First-principles data

| compound | space group | theory | remark | E$_{mix}$ (ref. V$_5$Pt and V$_5$Ni, both C2/m) [meV/atom] |
|---|---|---|---|---|
| PtNiV$_{10}$ | P$\bar{1}$ | LDA | doubtful: it includes the strain energy of another functional's geometry | -1.077 |